Calculated properties

With r²SCAN, we obtain for Cl substituting for S (4-fold site) in SnS in Amm2 (1 in 12) an average DOS within approximately ±0.4 eV of the Fermi level of 0.147 states/eV per atom.
Calculations on NaPd3Si2 in Imm2 with MS-PBEl yield an average DOS within approximately ±0.4 eV of the Fermi level of 0.244 states/eV per atom.
With HSE06, we obtain for Ag incorporated on the Cu sublattice (Ag_Cu) in Cu2Cr3SbS8 in R-3m (1 of 4 replaced) an average DOS within approximately ±0.4 eV of the Fermi level of 0.132 states/eV per atom, a spin polarization near E_F of 16.58 %, a net spin magnetic moment per cell of 17.68 Bohr magnetons and a maximum local spin moment of 2.877 Bohr magnetons.
With r²SCAN, we obtain for Cu substituting for Mg in Mg2Ga5 in I4/mmm (1 in 12) an average DOS within approximately ±0.4 eV of the Fermi level of 0.246 states/eV per atom.